Calculations on Fm3̄m LiCl (100) deposited on P4₂/mnm MnF₂ (100), lattice match 2 with r²SCAN+rVV10 yield an interface separation energy of 0.395 J m⁻², a shortest interfacial contact distance of 1.76 Å and an interfacial dipole energy of -0.642 eV.

With r²SCAN+rVV10, we obtain for Pnnm CaCl₂ (100) deposited on P6₃/mmc MoS₂ (0001) an interface separation energy of 0.140 J m⁻², a shortest interfacial contact distance of 3.32 Å and an interfacial dipole energy of 0.561 eV.

Calculations on R-3m CdCl2(0001) on P-3m1 CaZn2P2(0001) with r²SCAN+rVV10 yield an interface separation energy of 0.317 J m⁻², a shortest interfacial contact distance of 2.82 Å and an interfacial dipole energy of -0.425 eV.

With r²SCAN+rVV10, we obtain for P3̄m1 SnS₂ (0001) deposited on Pmn2₁ Cu₂HgSiS₄ (010) an interface separation energy of 0.320 J m⁻², a shortest interfacial contact distance of 2.31 Å and an interfacial dipole energy of 0.185 eV.